Compound & Space group & Method & Result \\
\hline
WBaO₄-II & - & r2SCAN + spin-orbit coupling & magnitude of the valence-band spin splitting 0.00 meV; k-linear spin-splitting coefficient of the valence band 0.00 eV Å; magnitude of the conduction-band spin splitting 0.00 meV; spin-splitting coefficient α for conduction electrons 0.00 eV Å \\
C₁₅H₁₁F₃N₂O₂Pd & #9 & r2SCAN + spin-orbit coupling & magnitude of the valence-band spin splitting 32 meV; k-linear spin-splitting coefficient of the valence band 0.39 eV Å; magnitude of the conduction-band spin splitting 0.00 meV \\
C₆H₈CaO₇ & #12 & r2SCAN + spin-orbit coupling & magnitude of the valence-band spin splitting 0.00 meV; k-linear spin-splitting coefficient of the valence band 0.00 eV Å; magnitude of the conduction-band spin splitting 0.00 meV; spin-splitting coefficient α for conduction electrons 0.00 eV Å \\
Nb3TeBr4Cl3 & P3m1 & r2SCAN + spin-orbit coupling & magnitude of the valence-band spin splitting 6 meV; k-linear spin-splitting coefficient of the valence band 0.05 eV Å; magnitude of the conduction-band spin splitting 0.00 meV \\
RbScSiO4 & P21/m & r2SCAN + spin-orbit coupling & magnitude of the valence-band spin splitting 0.00 meV; k-linear spin-splitting coefficient of the valence band 0.00 eV Å; magnitude of the conduction-band spin splitting 0.00 meV; spin-splitting coefficient α for conduction electrons 0.00 eV Å \\
AuAsF₆ & #15 & r2SCAN + spin-orbit coupling & magnitude of the valence-band spin splitting 0.00 meV; k-linear spin-splitting coefficient of the valence band 0.00 eV Å; magnitude of the conduction-band spin splitting 0.00 meV; spin-splitting coefficient α for conduction electrons 0.00 eV Å \\
Al₂Ga₂GeO₈ & #12 & r2SCAN + spin-orbit coupling & magnitude of the valence-band spin splitting 0.00 meV; k-linear spin-splitting coefficient of the valence band 0.00 eV Å; magnitude of the conduction-band spin splitting 0.00 meV; spin-splitting coefficient α for conduction electrons 0.00 eV Å \\
AgYBaTe₃ & #63 & r2SCAN + spin-orbit coupling & magnitude of the valence-band spin splitting 0.00 meV; k-linear spin-splitting coefficient of the valence band 0.00 eV Å; magnitude of the conduction-band spin splitting 0.00 meV; spin-splitting coefficient α for conduction electrons 0.00 eV Å \\
ZrOTe & #129 & r2SCAN + spin-orbit coupling & magnitude of the valence-band spin splitting 0.00 meV; k-linear spin-splitting coefficient of the valence band 0.00 eV Å; magnitude of the conduction-band spin splitting 0.00 meV; spin-splitting coefficient α for conduction electrons 0.00 eV Å \\
K2Ca3Si3O10 & C2/c & r2SCAN + spin-orbit coupling & magnitude of the valence-band spin splitting 0.00 meV; k-linear spin-splitting coefficient of the valence band 0.00 eV Å; magnitude of the conduction-band spin splitting 0.00 meV; spin-splitting coefficient α for conduction electrons 0.00 eV Å \\
HfZr2N4 & Cmcm & r2SCAN + spin-orbit coupling & magnitude of the valence-band spin splitting 0.00 meV; k-linear spin-splitting coefficient of the valence band 0.00 eV Å; magnitude of the conduction-band spin splitting 0.00 meV; spin-splitting coefficient α for conduction electrons 0.00 eV Å \\
C₁₄H₁₄CdN₄S₂ & #14 & r2SCAN + spin-orbit coupling & magnitude of the valence-band spin splitting 0.00 meV; k-linear spin-splitting coefficient of the valence band 0.00 eV Å; magnitude of the conduction-band spin splitting 0.00 meV; spin-splitting coefficient α for conduction electrons 0.00 eV Å \\
OsNa₂Rb₂O₆ & #12 & r2SCAN + spin-orbit coupling & magnitude of the valence-band spin splitting 0.00 meV; k-linear spin-splitting coefficient of the valence band 0.00 eV Å; magnitude of the conduction-band spin splitting 0.00 meV; spin-splitting coefficient α for conduction electrons 0.00 eV Å \\
CH₆N₈O₅ & #11 & r2SCAN + spin-orbit coupling & magnitude of the valence-band spin splitting 0.00 meV; k-linear spin-splitting coefficient of the valence band 0.00 eV Å; magnitude of the conduction-band spin splitting 0.00 meV; spin-splitting coefficient α for conduction electrons 0.00 eV Å \\
C₃H₆ClN₃ & #14 & r2SCAN + spin-orbit coupling & magnitude of the valence-band spin splitting 0.00 meV; k-linear spin-splitting coefficient of the valence band 0.00 eV Å; magnitude of the conduction-band spin splitting 0.00 meV; spin-splitting coefficient α for conduction electrons 0.00 eV Å \\
C₃H₄N₄O & #14 & r2SCAN + spin-orbit coupling & magnitude of the valence-band spin splitting 0.00 meV; k-linear spin-splitting coefficient of the valence band 0.00 eV Å; magnitude of the conduction-band spin splitting 0.00 meV; spin-splitting coefficient α for conduction electrons 0.00 eV Å \\
ScBeRbTe₃ & #63 & r2SCAN + spin-orbit coupling & magnitude of the valence-band spin splitting 0.00 meV; k-linear spin-splitting coefficient of the valence band 0.00 eV Å; magnitude of the conduction-band spin splitting 0.00 meV; spin-splitting coefficient α for conduction electrons 0.00 eV Å \\
Bi₃TeO₉B & #173 & r2SCAN + spin-orbit coupling & magnitude of the valence-band spin splitting 11 meV; magnitude of the conduction-band spin splitting 160 meV; spin-splitting coefficient α for conduction electrons 0.96 eV Å \\
AuYTe₂ & #113 & r2SCAN + spin-orbit coupling & magnitude of the valence-band spin splitting 44 meV; k-linear spin-splitting coefficient of the valence band 1.2 eV Å; magnitude of the conduction-band spin splitting 19 meV; spin-splitting coefficient α for conduction electrons 0.73 eV Å \\
CaNTe & P21/c & r2SCAN + spin-orbit coupling & magnitude of the valence-band spin splitting 0.00 meV; k-linear spin-splitting coefficient of the valence band 0.00 eV Å; magnitude of the conduction-band spin splitting 0.00 meV; spin-splitting coefficient α for conduction electrons 0.00 eV Å \\
MoW₃Te₂Se₆ & #187 & r2SCAN + spin-orbit coupling & magnitude of the valence-band spin splitting 390 meV; magnitude of the conduction-band spin splitting 20 meV \\
AlMg₃₀CuO₃₂ & #123 & r2SCAN + spin-orbit coupling & magnitude of the valence-band spin splitting 0.00 meV; k-linear spin-splitting coefficient of the valence band 0.00 eV Å; magnitude of the conduction-band spin splitting 0.00 meV; spin-splitting coefficient α for conduction electrons 0.00 eV Å \\
C₄H₈BF₄N₅ & #2 & r2SCAN + spin-orbit coupling & magnitude of the valence-band spin splitting 0.00 meV; k-linear spin-splitting coefficient of the valence band 0.00 eV Å; magnitude of the conduction-band spin splitting 0.00 meV; spin-splitting coefficient α for conduction electrons 0.00 eV Å \\
KPb₂C₂O₆F & #194 & r2SCAN + spin-orbit coupling & magnitude of the valence-band spin splitting 0.00 meV; k-linear spin-splitting coefficient of the valence band 0.00 eV Å; magnitude of the conduction-band spin splitting 0.00 meV; spin-splitting coefficient α for conduction electrons 0.00 eV Å \\
ScCuNaCl₅ & #15 & r2SCAN + spin-orbit coupling & magnitude of the valence-band spin splitting 0.00 meV; k-linear spin-splitting coefficient of the valence band 0.00 eV Å; magnitude of the conduction-band spin splitting 0.00 meV; spin-splitting coefficient α for conduction electrons 0.00 eV Å \\
InBiF₆ & #148 & r2SCAN + spin-orbit coupling & magnitude of the valence-band spin splitting 0.00 meV; k-linear spin-splitting coefficient of the valence band 0.00 eV Å; magnitude of the conduction-band spin splitting 0.00 meV; spin-splitting coefficient α for conduction electrons 0.00 eV Å \\
CaTlLiO₃ & #11 & r2SCAN + spin-orbit coupling & magnitude of the valence-band spin splitting 0.00 meV; k-linear spin-splitting coefficient of the valence band 0.00 eV Å; magnitude of the conduction-band spin splitting 0.00 meV; spin-splitting coefficient α for conduction electrons 0.00 eV Å \\
HgLi₂GeO₄ & #121 & r2SCAN + spin-orbit coupling & magnitude of the valence-band spin splitting 50 meV; magnitude of the conduction-band spin splitting 0.00 meV; spin-splitting coefficient α for conduction electrons 0.07 eV Å \\
Mg₁₄CuYO₁₆ & #123 & r2SCAN + spin-orbit coupling & magnitude of the valence-band spin splitting 0.00 meV; k-linear spin-splitting coefficient of the valence band 0.00 eV Å; magnitude of the conduction-band spin splitting 0.00 meV; spin-splitting coefficient α for conduction electrons 0.00 eV Å \\
InAg₅F₈ & #12 & r2SCAN + spin-orbit coupling & magnitude of the valence-band spin splitting 0.00 meV; k-linear spin-splitting coefficient of the valence band 0.00 eV Å; magnitude of the conduction-band spin splitting 0.00 meV; spin-splitting coefficient α for conduction electrons 0.00 eV Å \\
LiVO2F2 & P21/c & r2SCAN + spin-orbit coupling & magnitude of the valence-band spin splitting 0.00 meV; k-linear spin-splitting coefficient of the valence band 0.00 eV Å; magnitude of the conduction-band spin splitting 0.00 meV; spin-splitting coefficient α for conduction electrons 0.00 eV Å \\
C10H18Cl2O2 & P21 & r2SCAN + spin-orbit coupling & magnitude of the valence-band spin splitting 0.00 meV; magnitude of the conduction-band spin splitting 0.00 meV \\